We ran DFT-r2SCAN on YMgIr (space group No. 189) and found that its crystallographic density D_x is 8.27 g/cc, its energy relative to the most stable decomposition products is 8 meV/atom, its cohesion energy is 5.02 eV/atom and its density of states at the Fermi energy is 0.43 per eV per atom.
When RuC3O3Br2 (space group C2/m) is calculated with r2SCAN+rVV10, the crystallographic density D_x is 3.37 g/cc, the energy relative to the most stable decomposition products is 48 meV/atom and the cohesion energy is 5.36 eV/atom.
When Sc3InO (space group P63/mmc) is calculated with DFT-r2SCAN, the crystallographic density D_x is 5.01 g/cc, the energy relative to the most stable decomposition products is -22 meV/atom, the cohesion energy is 5.08 eV/atom and the density of states at the Fermi energy is 0.59 per eV per atom.
We ran DFT-r2SCAN on Ca4SbTe3 (space group No. 221) and found that its crystallographic density D_x is 4.25 g/cc, its energy relative to the most stable decomposition products is 106 meV/atom, its cohesion energy is 3.82 eV/atom and its density of states at the Fermi energy is 0.55 per eV per atom.
We ran DFT-r2SCAN on L12 LuGa3 and found that its crystallographic density D_x is 8.84 g/cc, its energy relative to the most stable decomposition products is -25 meV/atom, its cohesion energy is 3.71 eV/atom and its density of states at the Fermi energy is 0.41 per eV per atom.
We ran DFT-r2SCAN on ZnGaTiN3 (space group Cc) and found that its crystallographic density D_x is 5.28 g/cc, its energy relative to the most stable decomposition products is 30 meV/atom and its cohesion energy is 4.79 eV/atom.
When ErReB4 (space group No. 55) is calculated with DFT-r2SCAN, the crystallographic density D_x is 10.79 g/cc, the energy relative to the most stable decomposition products is 0 meV/atom and the density of states at the Fermi energy is 0.25 per eV per atom.
We ran r2SCAN+rVV10 on LaSBr (space group Pnma) and found that its crystallographic density D_x is 5.31 g/cc, its energy relative to the most stable decomposition products is -7 meV/atom and its cohesion energy is 5.38 eV/atom. When LaSBr (CeSI type, orthorhombic, Pbca) is measured, the density is 4.72 g/cm³ (X-ray density).
We ran DFT-r2SCAN on NaNd3Pt8 (space group No. 160) and found that its crystallographic density D_x is 14.65 g/cc, its energy relative to the most stable decomposition products is -4 meV/atom and its density of states at the Fermi energy is 0.73 per eV per atom.
When thortveitite-type In2Ge2O7 (space group C2/m) is calculated with DFT-r2SCAN, the crystallographic density D_x is 5.66 g/cc, the energy relative to the most stable decomposition products is -5 meV/atom and the cohesion energy is 4.79 eV/atom.
We ran r2SCAN+rVV10 on Cd28O5S23 (space group No. 115) and found that its crystallographic density D_x is 5.10 g/cc, its energy relative to the most stable decomposition products is 39 meV/atom and its cohesion energy is 3.02 eV/atom.
We ran DFT-r2SCAN on MgB2C2 (space group No. 64) and found that its crystallographic density D_x is 2.44 g/cc, its energy relative to the most stable decomposition products is -117 meV/atom and its cohesion energy is 6.09 eV/atom.
When eta-Ti4Ni2O is calculated with DFT-r2SCAN, the crystallographic density D_x is 6.01 g/cc, the energy relative to the most stable decomposition products is -66 meV/atom, the cohesion energy is 5.56 eV/atom and the density of states at the Fermi energy is 0.64 per eV per atom.
We ran DFT-r2SCAN on LaIrSiO (space group No. 129) and found that its crystallographic density D_x is 8.59 g/cc, its energy relative to the most stable decomposition products is 33 meV/atom, its cohesion energy is 6.75 eV/atom and its density of states at the Fermi energy is 0.33 per eV per atom.
When Na5Mg6Zn4Al5S20 (space group No. 82) is calculated with DFT-r2SCAN, the crystallographic density D_x is 2.45 g/cc, the energy relative to the most stable decomposition products is 39 meV/atom and the cohesion energy is 3.83 eV/atom.
We ran DFT-r2SCAN on Ho2Pt3Al9 (space group Cmcm) and found that its crystallographic density D_x is 8.24 g/cc, its energy relative to the most stable decomposition products is 41 meV/atom and its density of states at the Fermi energy is 0.33 per eV per atom.
When NiTi2Te4 (space group No. 12) is calculated with DFT-r2SCAN, the crystallographic density D_x is 6.76 g/cc, the energy relative to the most stable decomposition products is 92 meV/atom, the cohesion energy is 3.95 eV/atom and the density of states at the Fermi energy is 0.47 per eV per atom.
When TiNi9Ge2 (space group No. 123) is calculated with DFT-r2SCAN, the crystallographic density D_x is 8.96 g/cc, the energy relative to the most stable decomposition products is 2 meV/atom, the cohesion energy is 4.84 eV/atom and the density of states at the Fermi energy is 0.44 per eV per atom.
We ran r2SCAN+rVV10 on CuSn2As3 (space group Cc) and found that its crystallographic density D_x is 5.77 g/cc, its energy relative to the most stable decomposition products is -27 meV/atom, its cohesion energy is 3.47 eV/atom and its density of states at the Fermi energy is 0.01 per eV per atom.
When NdMnAsO (space group No. 129) is calculated with DFT-r2SCAN, the crystallographic density D_x is 6.51 g/cc and the energy relative to the most stable decomposition products is -131 meV/atom.
When Sc5Ti3Mo2B14C3 (space group No. 156) is calculated with DFT-r2SCAN, the crystallographic density D_x is 4.75 g/cc, the energy relative to the most stable decomposition products is 78 meV/atom, the cohesion energy is 6.57 eV/atom and the density of states at the Fermi energy is 0.27 per eV per atom.
When Ti7SnO (space group No. 156) is calculated with DFT-r2SCAN, the crystallographic density D_x is 5.45 g/cc, the energy relative to the most stable decomposition products is 61 meV/atom, the cohesion energy is 5.10 eV/atom and the density of states at the Fermi energy is 0.85 per eV per atom.
When Ca2BiScO6 (space group P21/c) is calculated with DFT-r2SCAN, the crystallographic density D_x is 5.56 g/cc, the energy relative to the most stable decomposition products is -25 meV/atom and the cohesion energy is 5.44 eV/atom.
We ran DFT-r2SCAN on MgHf2Os (space group Fm-3m) and found that its crystallographic density D_x is 12.85 g/cc, its energy relative to the most stable decomposition products is 106 meV/atom, its cohesion energy is 5.92 eV/atom and its density of states at the Fermi energy is 0.42 per eV per atom.
When BiGaGe6O16 (space group No. 2) is calculated with DFT-r2SCAN, the crystallographic density D_x is 6.79 g/cc and the cohesion energy is 4.76 eV/atom.
When ThNi4Al (space group No. 65) is calculated with DFT-r2SCAN, the crystallographic density D_x is 9.49 g/cc, the energy relative to the most stable decomposition products is -18 meV/atom, the cohesion energy is 5.21 eV/atom and the density of states at the Fermi energy is 0.64 per eV per atom.
We ran r2SCAN+rVV10 on In3ClF2 (space group R3) and found that its crystallographic density D_x is 4.92 g/cc, its energy relative to the most stable decomposition products is 91 meV/atom and its cohesion energy is 3.35 eV/atom.
We ran DFT-r2SCAN on MgZr3O (space group No. 221) and found that its crystallographic density D_x is 5.70 g/cc, its energy relative to the most stable decomposition products is 114 meV/atom, its cohesion energy is 5.43 eV/atom and its density of states at the Fermi energy is 0.79 per eV per atom.
We ran DFT-r2SCAN on ilmenite-type calcium metaplumbate and found that its crystallographic density D_x is 6.78 g/cc and its cohesion energy is 4.65 eV/atom.
When SrGa6Al6O19 (space group No. 194) is calculated with DFT-r2SCAN, the crystallographic density D_x is 5.14 g/cc, the energy relative to the most stable decomposition products is 6 meV/atom and the cohesion energy is 5.71 eV/atom.
We ran DFT-r2SCAN on Ti2AlN (space group No. 166) and found that its crystallographic density D_x is 4.31 g/cc, its energy relative to the most stable decomposition products is 68 meV/atom, its cohesion energy is 5.66 eV/atom and its density of states at the Fermi energy is 0.44 per eV per atom. Experimentally, Ti2AlN (hexagonal H phase, P63/mmc) has a density of 4.3 g/cm³ (calculated from lattice parameters).
When MgIn2F4 (space group No. 135) is calculated with r2SCAN+rVV10, the crystallographic density D_x is 4.60 g/cc, the energy relative to the most stable decomposition products is 65 meV/atom and the cohesion energy is 4.20 eV/atom.